Q: What does r²SCAN+rVV10 give for the (11-20) face of δ-Ni2Al3 (4.0 Å thick layer)?
A: The density of electronic states g(E) within roughly 0.2 eV on either side of the Fermi level is 0.673 states/eV per atom.

Q: What does r2SCAN give for the (100) face of CrHf2Si2 (P4/mbm) (12.8 Å thick layer)?
A: The density of electronic states g(E) within roughly 0.2 eV on either side of the Fermi level is 0.610 states/eV per atom, the spin polarisation of the electronic states near the Fermi level is -19.96 % and the highest spin magnetic moment among all atomic sites is 3.158 Bohr magnetons.

Task: estimate the PBEsol result for the (010) face of BiLa6Se5 (C2/m) (6.5 Å thick layer).
Answer: density of electronic states g(E) within roughly 0.2 eV on either side of the Fermi level 0.525 states/eV per atom

Task: estimate the optB88-vdW result for the (10-10) face of Ir2Ti3Ge3 (P-62m) (6.1 Å thick layer).
Answer: density of electronic states g(E) within roughly 0.2 eV on either side of the Fermi level 0.828 states/eV per atom

Q: What does PBEsol give for the (110) surface of DyPtSb (F-43m) (4.6 Å film)?
A: The density of electronic states g(E) within roughly 0.2 eV on either side of the Fermi level is 2.906 states/eV per atom, the spin polarisation of the electronic states near the Fermi level is -83.40 % and the highest spin magnetic moment among all atomic sites is 4.607 Bohr magnetons.

Q: What does MS1 give for Ta4CS5 (C2/m)?
A: The density of electronic states g(E) within roughly 0.2 eV on either side of the Fermi level is 0.183 states/eV per atom.

Task: estimate the PBEsol result for the (110) face of Zn5Cu4Rh (P4/mmm) (8.3 Å thick layer).
Answer: density of electronic states g(E) within roughly 0.2 eV on either side of the Fermi level 0.399 states/eV per atom

Task: estimate the PBEsol result for the (101) face of Ti3Sb (I4/mcm) (4.6 Å thick layer).
Answer: density of electronic states g(E) within roughly 0.2 eV on either side of the Fermi level 1.140 states/eV per atom